First-principles data

monoclinic SnAs₂O₇ (P2₁/c, #14); DFT-HSE06; theoretical direct band gap 4.79 eV; theoretical energy gap including spin-orbit interaction 4.79 eV; theoretical min. direct gap (incl. SOC) 4.79 eV
cubic Er₂(CO₃)₃ (I2₁3, #199); DFT-r2SCAN; enthalpy of formation -2.5 eV/atom